Computed values

Compound	Symmetry	System	Theory	Remark	Result	measured
MgY2	R32	-	PBE	-	theoretical electronic band gap 0.00 eV	-
zircon-type YAsO4	I41/amd	(110) surface, 7.5 Å film	HSE06@PBE	-	IP 8.86 eV	-
Pb3ZrTi2O9	Pm	-	MACE-MPA-0 (machine-learned potential)	-	formation energy per atom -2.50 eV per atom	-
TiGeSi	-	(001) film, about 9 Å thick (on the ordered crystal's own axes), with Pd for the outermost Ge	PBEsol	-	electron work function 4.32 eV	-
NaLi2Ag2F5	Imm2	-	PBE	doubtful: the cell and its end members may not have kept one structure	mixing enthalpy with respect to Immm Na3Ag2F5 and Immm Li3Ag2F5 23.89 meV/atom	-
gamma-Y2Si2O7	P21/c	(010) surface, 10.8 Å film	LDA	-	IP 6.71 eV	-
(1 0 0) ε-Cu3Sn surface	Pmmn	6.4 Å film	r²SCAN	-	nearest-neighbor distance averaged over all atoms 2.606 Å; distance between the top and bottom atomic planes of the slab 4.784 Å; closest atom–atom distance 2.528 Å	-
C11b WSi2	-	-	PBE	-	N(E) within ~0.4 eV of EF 0.129 states/eV per atom	-
Se3S	Im-3m	-	rev-vdW-DF2	doubtful: the cell and its end members may not have kept one structure	ΔH_mix from the Pm-3m end members Se and S 6.815 meV/atom	-
VO2	Pnma	N at the O position (2-fold site), 1 in 16	r²SCAN	-	total spin moment ms of the cell 7 μB; max. atomic spin moment ms 1.076 μB	-
(0001) Al2S3 surface	R-3c	5.4 Å film	WC	-	theoretical electronic band gap 1.97 eV	bulk Al2S3 (P61): band gap 4.1 eV
(1 0 0) CoNiSi2 surface	Pmn21	7.9 Å film	PBE	-	N(E) within ~0.2 eV of EF 0.498 states/eV per atom	-
Zn3CdS4	P-43m	-	PBEsol	-	atomic volume 20.5 Å³/atom	-
C40 VSi2	P6422	(0001) surface, 4.2 Å film	PBE	-	surface energy 2.05 J/m²	-
Hg2ZnTe3	Imm2	-	PBE+D3	-	GH 14.19 GPa; VRH-averaged elastic modulus E 38.48 GPa; Voigt-Reuss-Hill Poisson ratio ν_VRH 0.356; polycrystalline longitudinal sound velocity 2.990 km/s; transverse wave speed cT in a polycrystalline solid 1.415 km/s; Debye temperature from elastic constants 147.6 K	-
CdIn2Se4	P-42m	-	PBEsol	-	formation energy per atom -0.53 eV per atom	-